Relaxed structures from a DFT study of Si on Al's site next to Te on As's site in AlAs (F-43m)

They can include metastable forms, forms that only their symmetry keeps from distorting, and reference structures, such as a clean host or a free molecule. Many lattices were held, and may come from another functional. Learned potentials proposed many of the starting structures, and made any amorphous part.

A supercell with the defect (31 Al, 31 As, 1 Si and 1 Te atoms), relaxed in r2SCAN:
64
Lattice="0 0 11.3573 0 11.3574 0 -11.3574 0 0" pbc="T T T"
Al -0.014 0 0.018
Al -5.682 5.671 0.03
Te -1.516 4.178 1.324
As -9.937 1.411 1.429
As -4.281 1.421 1.433
As -7.12 4.258 1.42
As -9.913 7.127 1.441
As -4.275 7.116 1.427
As -7.102 9.942 1.395
As -1.428 9.924 1.412
Al -2.821 0.001 2.826
Al -5.684 2.869 2.842
Al -5.697 8.537 2.833
Al -8.504 11.346 2.832
Al -11.28 2.807 2.916
Al -8.503 5.692 2.856
Al -2.882 5.766 2.916
Al -11.346 8.54 2.85
As -7.097 1.425 4.244
As -4.259 9.941 4.239
As -1.408 1.412 4.26
As -9.906 4.277 4.291
As -4.266 4.276 4.27
As -7.085 7.107 4.273
As -1.398 7.127 4.284
As -9.926 9.951 4.27
Al -8.5 2.832 5.698
Al -2.84 2.832 5.659
Al -11.341 5.692 5.694
Al -5.693 5.663 5.703
Al -8.51 8.523 5.687
Al -2.847 8.524 5.685
Al -0.007 11.346 5.693
Al -5.681 11.353 5.656
As -9.952 1.425 7.101
As -4.258 1.412 7.05
As -7.075 4.219 7.122
As -1.419 4.258 7.078
As -9.924 7.107 7.111
As -4.257 7.078 7.101
As -7.092 9.941 7.105
As -1.445 9.942 7.095
Al -2.878 0.013 8.527
Al -11.356 2.869 8.513
Al -8.494 5.663 8.503
Al -2.809 5.671 8.515
Al -5.681 8.491 8.516
Al -0.007 8.537 8.5
Al -8.539 11.353 8.516
Al -5.634 2.784 8.563
As -7.144 1.411 9.939
As -1.407 1.421 9.916
As -9.927 4.275 9.93
As -7.097 7.078 9.939
As -1.411 7.116 9.922
As -9.958 9.941 9.937
As -4.271 9.903 9.926
As -4.234 4.282 9.963
Si -3.656 2.022 10.541
Al -5.669 0.013 11.32
Al -11.281 5.766 11.315
Al -8.512 8.524 11.35
Al -2.851 8.507 11.345
Al -8.536 2.832 11.355

A supercell with the defect (31 Al, 31 As, 1 Si and 1 Te atoms), relaxed in HSE06:
64
Lattice="0 0 11.3573 0 11.3574 0 -11.3574 0 0" pbc="T T T"
Al -0.015 0 0.017
Al -5.681 5.67 0.031
Te -1.523 4.173 1.317
As -9.938 1.412 1.429
As -4.279 1.423 1.433
As -7.12 4.258 1.42
As -9.915 7.125 1.442
As -4.275 7.116 1.427
As -7.104 9.941 1.395
As -1.428 9.924 1.411
Al -2.821 0.001 2.826
Al -5.684 2.869 2.842
Al -11.347 8.54 2.85
Al -5.697 8.537 2.834
Al -8.505 11.346 2.832
Al -11.284 2.809 2.912
Al -8.503 5.692 2.856
Al -2.881 5.763 2.912
As -7.097 1.425 4.245
As -4.259 9.942 4.239
As -1.408 1.413 4.259
As -9.908 4.276 4.288
As -4.266 4.275 4.27
As -7.086 7.107 4.273
As -1.398 7.125 4.281
As -9.927 9.951 4.27
Al -8.501 2.833 5.696
Al -2.841 2.832 5.66
Al -11.341 5.691 5.693
Al -5.693 5.664 5.703
Al -8.51 8.523 5.687
Al -2.847 8.522 5.683
Al -0.006 11.346 5.693
Al -5.68 11.354 5.659
As -9.951 1.425 7.101
As -4.257 1.413 7.056
As -7.075 4.22 7.121
As -1.42 4.258 7.076
As -9.924 7.106 7.111
As -4.257 7.078 7.102
As -7.092 9.942 7.105
As -1.444 9.94 7.092
Al -2.873 0.012 8.527
Al -11.355 2.87 8.513
Al -8.493 5.663 8.504
Al -2.808 5.67 8.515
Al -5.679 8.493 8.518
Al -0.006 8.537 8.499
Al -8.537 11.355 8.518
Al -5.634 2.789 8.562
As -7.139 1.413 9.941
As -1.408 1.423 9.917
As -9.927 4.275 9.931
As -7.095 7.078 9.94
As -1.411 7.116 9.922
As -9.957 9.942 9.937
As -4.269 9.909 9.927
As -4.23 4.28 9.966
Si -3.653 2.021 10.544
Al -5.67 0.012 11.324
Al -11.284 5.762 11.316
Al -8.514 8.522 11.349
Al -2.852 8.508 11.345
Al -8.536 2.831 11.356

A supercell with the defect (31 Al, 31 As, 1 Si and 1 Te atoms), relaxed in PBEsol:
64
Lattice="0 0 11.3573 0 11.3574 0 -11.3574 0 0" pbc="T T T"
Al -0.016 0.001 0.017
Al -8.539 2.829 0
Al -5.683 5.67 0.033
Te -1.559 4.143 1.28
As -9.942 1.413 1.432
As -4.275 1.434 1.437
As -7.123 4.256 1.421
As -9.919 7.122 1.446
As -4.277 7.117 1.426
As -7.111 9.937 1.394
As -1.431 9.921 1.409
Al -2.82 0.001 2.826
Al -5.684 2.875 2.849
Al -5.698 8.537 2.834
Al -8.506 11.347 2.834
Al -11.294 2.822 2.901
Al -8.501 5.693 2.859
Al -2.871 5.758 2.901
Al -11.346 8.544 2.851
As -7.094 1.424 4.245
As -4.26 9.943 4.239
As -1.405 1.415 4.257
As -9.908 4.277 4.287
As -4.26 4.281 4.27
As -7.083 7.108 4.276
As -1.393 7.121 4.278
As -9.925 9.952 4.273
Al -5.675 0 5.663
Al -8.503 2.828 5.694
Al -2.84 2.83 5.657
Al -11.337 5.692 5.695
Al -5.693 5.662 5.704
Al -8.507 8.524 5.69
Al -2.85 8.515 5.676
Al -0.005 11.348 5.692
As -9.951 1.425 7.105
As -4.252 1.417 7.063
As -7.075 4.215 7.121
As -1.418 4.257 7.074
As -9.921 7.107 7.114
As -4.258 7.076 7.102
As -7.089 9.945 7.108
As -1.445 9.937 7.085
Al -8.533 0 8.522
Al -2.86 0.011 8.524
Al -11.349 2.876 8.514
Al -8.493 5.662 8.504
Al -2.805 5.67 8.514
Al -5.678 8.493 8.519
Al -0.005 8.538 8.498
Al -5.629 2.802 8.567
As -7.132 1.417 9.944
As -1.404 1.435 9.922
As -9.926 4.28 9.937
As -7.095 7.076 9.938
As -1.412 7.118 9.92
As -9.958 9.944 9.937
As -4.272 9.919 9.925
As -4.21 4.283 9.986
Si -3.67 1.999 10.528
Al -5.672 0.011 11.337
Al -11.295 5.758 11.326
Al -8.521 8.515 11.347
Al -2.857 8.508 11.339

A supercell with the defect (31 Al, 31 As, 1 Si and 1 Te atoms), relaxed in RPBE:
64
Lattice="0 0 11.3573 0 11.3574 0 -11.3574 0 0" pbc="T T T"
Al -8.54 2.83 -0.001
Al -5.685 5.671 0.033
Al -0.014 11.356 0.02
Te -1.56 4.14 1.28
As -9.94 1.413 1.433
As -4.268 1.436 1.441
As -7.123 4.256 1.421
As -9.918 7.121 1.446
As -4.276 7.116 1.428
As -7.107 9.94 1.392
As -1.431 9.919 1.409
Al -2.818 0 2.827
Al -5.684 2.875 2.847
Al -5.699 8.538 2.833
Al -8.505 11.346 2.834
Al -11.295 2.824 2.901
Al -8.501 5.693 2.859
Al -2.869 5.756 2.9
Al -11.346 8.543 2.851
As -7.095 1.425 4.245
As -4.259 9.942 4.239
As -1.405 1.415 4.257
As -9.909 4.278 4.287
As -4.261 4.28 4.269
As -7.083 7.108 4.275
As -1.393 7.121 4.278
As -9.925 9.952 4.273
Al -8.503 2.83 5.694
Al -2.84 2.83 5.656
Al -11.338 5.692 5.696
Al -5.694 5.663 5.704
Al -8.508 8.524 5.69
Al -2.849 8.517 5.678
Al -0.006 11.347 5.693
Al -5.677 11.356 5.661
As -9.952 1.425 7.104
As -4.253 1.415 7.06
As -7.073 4.214 7.123
As -1.419 4.257 7.074
As -9.921 7.107 7.114
As -4.258 7.077 7.101
As -7.089 9.945 7.108
As -1.447 9.94 7.09
Al -2.862 0.016 8.531
Al -11.35 2.876 8.513
Al -8.492 5.662 8.503
Al -2.806 5.672 8.512
Al -5.678 8.493 8.518
Al -0.006 8.538 8.498
Al -8.535 11.356 8.52
Al -5.627 2.799 8.569
As -7.136 1.415 9.944
As -1.399 1.437 9.928
As -9.926 4.28 9.936
As -7.095 7.078 9.939
As -1.41 7.116 9.921
As -9.958 9.943 9.937
As -4.27 9.913 9.927
As -4.214 4.288 9.983
Si -3.674 1.999 10.523
Al -5.666 0.016 11.335
Al -11.296 5.755 11.328
Al -8.519 8.518 11.347
Al -2.855 8.505 11.341
